Ge11Si [P3m1], neutral Si_Ge (site 8 of 11), periodic cell with 48 atoms by PBE0 → calculated widest gap near the Fermi level 0.916 eV, calculated gap between filled and empty levels 0.916 eV
CdAl2HfO6 [P-3m1], Zn_Cd, 1 out of 4 by PBE0@PBE → calculated widest gap near the Fermi level 4.186 eV, calculated gap between filled and empty levels 4.186 eV
beta-silicon nitride, Sb_Si, 1 out of 12 by DFT-PBE → calculated widest gap near the Fermi level 1.802 eV, calculated gap between filled and empty levels 0.000 eV; vs experiment: undoped Si3N4 (amorphous): band gap = 5.0 eV (298 K)
Sn4SSeTe2 [P2/m], neutral S_Te (site 1 of 2), biaxial ε_∥ = -1.5%, (001) plane in the ordered lattice's basis, cell size 32 atoms by DFT-HSE06 → calculated widest gap near the Fermi level 0.310 eV, calculated gap between filled and empty levels 0.310 eV